Calculated properties

Formula & Space group & Functional & Remark & ΔE_mix vs. Fm3̄m TaC and Fm3̄m ZrC [meV per atom] \\
\hline
Zr₃TaC₄ & Pm3̄m & revTPSS & doubtful: it includes the strain energy of another functional's geometry & -10.69 \\